We ran LAK on r²SCAN geometries on an In atom (bonded to 5 O at 1.97 to 2.47 Å) in low-density amorphous InGaZnO4 (4.75 g/cm³) (defect-free, quenched sample 1) (remark: such values missed their lab check, which had only other elements; a learned potential made the glass) and found that its ¹¹⁵In NQCC (C_Q) is -376 MHz.